compound; case; functional; remark; log10 of the uptake rate ratio of W(110) to SiO2 at 250 °C; log10 of the uptake rate ratio of W(110) to SiO2 at 400 °C
bare W(110) versus amorphous SiO2 with 4.1 OH per nm²; "initial uptake of MoCl5 after the inhibitor dichlorodimethylsilane (100 Pa; a full layer wherever it stays), precursor at 10 Pa"; transition-state theory on r²SCAN+rVV10 (no better than guessing on published processes); "this method missed its lab check on sticking probabilities; first steps on ideal surfaces, not a film's selectivity; one patch of a glass that a learned potential made; the slab has a lower form; this approach missed its lab check on selectivity; uptake on SiO2 may be too low; uptake on W(110) may be too high"; 1.0; 1.8